{"formula": "InAl5As4P2", "sg": "P3m1", "xc": "SCAN", "computed min. direct gap [eV]": 2.110}
{"formula": "Pb4SSeTe2", "sg": "Imma", "xc": "PBEsol0", "computed min. direct gap [eV]": 1.484}